Simulation summary

* hydroxylated monoclinic HfO2(-111), with 2.3 terminal OH and 2.3 bridging OH per nm², F atom (in FN; bonded to N) of reacted NF3 (split into FN (on O) and 2 × F (on Hf)), coverage 0.76 per nm²: r2SCAN ΔSCF on r2SCAN+rVV10 geometries (remark: its lab check passed, but had no case like this; other products may be lower; less sure, as electrons probably drifted into a level that the hole pulls down) binding energy E$_b$ of the fluorine 1s level with respect to the vacuum level of the surface without adsorbates (calibrated to one measured line) 690.72 eV
* the gas-phase dissociative ionization e⁻ + Ta(OMe) → Ta + OCH3⁺ (rearranged) + 2 e⁻: ωB97M-V//ωB97X-D3(BJ) (remark: not checked against measurements; includes a large, rough spin-orbit shift; an atom's spin-orbit lowering may be too small) 0 K thermochemical threshold energy 11.39 eV
* OH-terminated amorphous Al$_2$O$_3$ (7.2 OH nm⁻²), reaction Mo(CO)6 → Mo(CO)5* + CO at a full inhibitor layer of pivalic acid (bound by tBuCOOH + OH* → C5H9O2* + H2O; 3.6 per nm²), surface cell area 1.11 nm²: r2SCAN+rVV10 (remark: not checked against measurements; from a constrained structure, not a true saddle; one patch of a glass that a learned potential made; the slab has a lower form) E$_{TS}$ − E(separated reactants) 5.37 eV, surface reaction barrier starting from the adsorbed state 5.74 eV
* substitutional F impurity at a lattice site 4.2 Å beneath the (0001) surface of Ru: rev-vdW-DF2 vertical offset of F above the highest atoms of the clean substrate -4.33 Å, off-site displacement of F 0.66 Å, r(F–nearest Ru) 2.25 Å, net Bader charge of F -0.69 e, maximum host-atom displacement 0.07 Å
* reduced-density amorphous InGaZnO$_4$ (ρ = 5.24 g cm⁻³), Ga atom (bonded to 4 O; 3.08 Å from the defect) at interstitial H (charge -1; as H on metal; nearest metals Zn at 1.6 Å, In at 2.0 Å, Ga at 2.9 Å, Ga at 3.1 Å and In at 3.3 Å): r²SCAN (remark: such values missed their lab check; a learned potential made the glass; usually not the lowest form at this charge) ⁷¹Ga NMR quadrupolar coupling parameter C_Q 13.2 MHz, asymmetry η$_Q$ of the quadrupole coupling tensor 0.77
* a-In–Ga–Zn–O with cation ratio In:Ga:Zn = 2:1:1, Ga atom (neighbours O at 1.83, 1.86 and 1.95 Å; H at 1.57 Å; nearest metal In at 3.02 Å; 1.57 Å from the defect) at interstitial H (charge -1; as H on metal; nearest metals Ga at 1.6 Å, Zn at 2.4 Å, In at 2.7 Å, In at 3.3 Å and In at 3.3 Å): HSE06 ΔSCF on r2SCAN geometries (remark: not checked against measurements; a learned potential made the glass; usually not the lowest form at this charge; without the cell's charged background, about 0.2 eV higher per unit of positive charge) gallium 2p core-level binding energy minus its mean value in the film without defects -0.12 eV
* m-HfO$_2$(001)/a-SiO$_2$ heterostructure, O atom (bonded to 1 Si at 1.67 Å and 2 Hf at 2.10 to 2.11 Å; 2.3 Å from the defect's centre; 0.3 Å into the monoclinic HfO2 from the interface) at an O vacancy (charge +1; spin moment 1 μB; 2.6 Å into the monoclinic HfO2 from the interface) in a stack: PBEsol ΔSCF on HSE06 geometries (remark: atoms' shifts narrowly missed their lab check; one small model of the interface) O 1s chemical shift due to initial-state effects, relative to the same atom in the defect-free system 0.78 eV, final-state (screening) contribution to the O 1s binding energy shift relative to the same atom in the defect-free structure -0.16 eV
* arsenic–molybdenum neutral-atom pair in isolation, lowest-energy electronic solution found, vs. two non-interacting atoms: scalar-relativistic MP2 (remark: not checked against measurements) interaction energy ΔE$_{int}$ at 1.8 Å 0.998 eV, interaction energy ΔE$_{int}$ at 2 Å -1.227 eV, interaction energy ΔE$_{int}$ at 2.2 Å -1.842 eV